DFT results

With r2SCAN+rVV10, we obtain for non-polar orthorhombic (Pbcn) Hf0.5Zr0.5O2 with Mg on 3.12% of the cation sites and W on 3.12% of the cation sites (stress-free, one quasi-random Hf15Zr15MgWO64 cell) an effective coordination number of W of 5.7, a mean bond length of W of 1.912 Å, an effective coordination number of O of 2.8 and a mean bond length of O of 2.075 Å.